Computed values

formula  system  theory  remark  result
amorphous HfO2 with 6.7 OH per nm²  reaction O-H* + ZrCp(NMe2)3 → O-Zr(C5H5)(NMe2)2* + HNMe2 (ZrCp(NMe2)3 = (cyclopentadienyl)tris(dimethylamido)zirconium) at a full inhibitor layer of (dimethylamino)trimethylsilane (bound by SiMe3(NMe2) + H* → SiC3H9* + C2H7N; 2.5 per nm²), less one molecule per cell,, 1.19 nm² cell, gas at 10 Pa  transition-state theory on ωB97M-V//r²SCAN+rVV10  not checked against measurements; a higher saddle may lie on the way; an unconfirmed saddle; one patch of a glass that a learned potential made; the separated products may be too high; with estimated vibrations  log10 of the net rate per site in s⁻¹ at 150 °C, for this reaction in the absence of competing ones 1.7; log10 of the net rate per site in s⁻¹ at 250 °C, for this reaction in the absence of competing ones 0.3; log10 of the net rate per site in s⁻¹ at 350 °C, for this reaction in the absence of competing ones -0.7
Ru(0001) + (2×2)-O_hcp at θ = 1/4  reaction MoO2Cl2 → MoO2Cl* + Cl* at a full inhibitor layer of (dimethylamino)trimethylsilane (bound by SiMe3(NMe2) → SiC3H9* + C2H6N*; 1.1 per nm²), less one molecule per cell,, 1.76 nm² supercell, gas pressure 10 Pa  transition-state theory on r²SCAN+rVV10  not checked against measurements; an upper limit; with estimated vibrations  decadic logarithm of the reaction probability per incident molecule at 400 °C 0.0
pristine W(110)  reaction [C3H4F3S]* + MoCl5 → Cl* + [C3H4F3S]MoCl4* at a full inhibitor layer of CF3C2H4SH (bound by CF3C2H4SH → C3H4SF3* + ½ H2; 6.1 per nm²), less one molecule per cell,, 1.48 nm² supercell, gas pressure 10 Pa  transition-state theory on r²SCAN+rVV10  not checked against measurements; from a constrained structure, not a true saddle; the reference layer relaxed to a lower form; the top may be a constrained point on the way into the layer; with estimated vibrations  Arrhenius activation energy of the reaction from the adsorbed state at 400 °C 0.77 eV; log10 of the forward prefactor in s⁻¹ at 400 °C, with the adsorbed state as the initial state 11.8; base-10 logarithm of the unimolecular rate constant from the adsorbed state in s⁻¹ at 400 °C 6.0; log10 kr (reverse reaction, kr in s⁻¹) at 400 °C -13.5; decadic logarithm of the reaction probability per incident molecule at 400 °C -7.7
wurtzite CoO(0001) with 5.7 bridging OH per nm² (a model of native cobalt oxide)  reaction O-H* + RuCpEt(CO)2 → O-RuEt(CO)2* + CpH (RuCpEt(CO)2 = dicarbonyl(cyclopentadienyl)(ethyl)ruthenium), 1.40 nm² supercell, gas pressure 10 Pa  transition-state theory on optB88-vdW//r²SCAN+rVV10  r2SCAN+rVV10 missed its lab check on sticking probabilities; this method nearly closes the oxide's gap  Arrhenius activation energy of the reaction from the adsorbed state at 250 °C 0.96 eV; base-10 logarithm of the unimolecular rate constant from the adsorbed state in s⁻¹ at 250 °C 2.7; log10 kr (reverse reaction, kr in s⁻¹) at 250 °C 6.4; decadic logarithm of the reaction probability per incident molecule at 250 °C -8.3